First-principles data

A Cl atom (in BCl2; bonded to B; one of 2 alike) of reacted BCl3 (split into CH3BCl2 (with CH3 from the slab, with no bond to the surface) and Cl (on Si)) on amorphous SiO2 with a surface Si-CH3 density of 4.1 nm⁻² (coverage 0.69 per nm²) was studied in HSE06 ΔSCF on r2SCAN+rVV10 geometries (remark: its lab check passed, but had no case like this; one small patch, and a learned potential made the glass; other products may be lower), where its core-level Cl 2p3/2 binding energy (from the vacuum level of the adsorbate-free surface, calibrated to one measured line) equals 205.39 eV.